Computed values

formula  space group  method  electron effective mass [m_0]  experimental value
BeZnSi2N4  I-4, No. 82  r2SCAN, without spin-orbit coupling, over all directions  0.44  -
spinel zinc gallium oxide  -  HSE06 with spin-orbit coupling where it matters, over all directions  0.28  -
lime (CaO)  -  r2SCAN+rVV10  0.57  CaO (phase not stated): electron mass 0.68 m_e (700 to 800 K, polaron, Hall mobility)
karrooite (MgTi2O5)  Cmcm  HSE06 with spin-orbit coupling where it matters, over all directions  2.05  -